Calculated properties

Crystal & Symmetry & Method & Result \\
\hline
CsTl4I5 & I4/m & r2SCAN+rVV10 & computed least direct gap 2.84 eV \\
L12 LaSn$_{3}$ & Pm$\bar{3}$m, cubic & r²SCAN & net magnetic moment 0.00 μB/atom \\